First-principles data

compound & symmetry & measured & theory & result \\
\hline
Ba2FeRuO6 & P-6m2 & - & r2SCAN+U & heat of formation -2.23 eV atom⁻¹ \\
NiMn2FeO6 & P1 & - & r2SCAN & net magnetization 0.00 Bohr magnetons per atom \\
NaMnSi2O6 clinopyroxene & - & - & r2SCAN+U & bulk modulus K 129 GPa \\
Hf4O5S3 & R3 & - & GW (G₀W₀@r2SCAN) & calculated bandgap 4.64 eV \\
LaPdIn2 & Cmcm & - & r2SCAN & heat of formation -0.77 eV atom⁻¹ \\
LiMnO2 & C2/c & LiMnO2 (orthorhombic, Pmmn): density = 4.2 g/cm³ & r2SCAN & crystal density 4.27 g cm⁻³; decomposition energy (negative if stable) 25 meV/atom; cohesive energy 4.78 eV atom⁻¹ \\
CeFe3Al2 & Cmmm & - & r2SCAN & mean atomic volume 16.4 Å^3/atom \\
LaFeMoO6 & C2/m & - & r2SCAN+U & mean atomic volume 13.1 Å^3/atom \\
LaRhTl2 & Cmcm & - & r2SCAN & net magnetization 0.00 Bohr magnetons per atom \\
HgCdCoWO6 & P1 & - & r2SCAN+U & crystal density 7.46 g cm⁻³; decomposition energy (negative if stable) 193 meV/atom \\
Na2FeCrS4 & P2/m & - & r2SCAN & maximum local magnetic moment 3.85 μ_B; magnetization 0.00 T; energy by which FM order is favored over the best competing order -59 meV per magnetic atom \\
P4S6 & P21/m & - & r2SCAN+rVV10 & net magnetization 0.00 Bohr magnetons per atom \\
KAlGe & P4/nmm & - & r2SCAN & crystal density 3.02 g cm⁻³; decomposition energy (negative if stable) -85 meV/atom; cohesive energy 3.05 eV atom⁻¹; N(EF) 0.15 per eV per atom \\
BaRu2Ge2 & I4/mmm & - & PBE & crystal density 7.49 g cm⁻³; decomposition energy (negative if stable) 20 meV/atom; cohesive energy 5.01 eV atom⁻¹; N(EF) 0.40 per eV per atom \\
CaBe(CO3)2 & I-42d & - & r2SCAN & shear modulus μ 42 GPa; Young's modulus (Y) 109 GPa \\
CsTlSn2Po6 & P1 & - & r2SCAN & mean atomic volume 44.0 Å^3/atom \\
Fe5B2 & C2/c & - & r2SCAN & maximum local magnetic moment 2.55 μ_B; magnetization 1.98 T; magnitude of the spin polarization at the Fermi level 29 %; energy by which FM order is favored over the best competing order 157 meV per magnetic atom \\
HfF3 & Pm-3m & - & r2SCAN+rVV10 & maximum local magnetic moment 0.35 μ_B; magnetization 0.15 T; magnitude of the spin polarization at the Fermi level 88 %; energy by which FM order is favored over the best competing order 28.3 meV per magnetic atom \\
Ni3In2Se2 shandite & - & - & r2SCAN & heat of formation -0.36 eV atom⁻¹ \\
Lu5Pt2In4 & Pbam & - & r2SCAN & net magnetization 0.00 Bohr magnetons per atom \\
Pt3Ga5Sn & P3m1 & - & r2SCAN & crystal density 10.61 g cm⁻³; decomposition energy (negative if stable) 9 meV/atom; cohesive energy 4.42 eV atom⁻¹; N(EF) 0.38 per eV per atom \\
BaB2O4 & C2/c & - & r2SCAN+rVV10 & net magnetization 0.00 Bohr magnetons per atom \\
Ra2BaTeO6 & Fm-3m & - & HSE06 & mean atomic volume 17.5 Å^3/atom \\
TlPbLaSe6 & I4cm & - & r2SCAN & mean atomic volume 28.7 Å^3/atom \\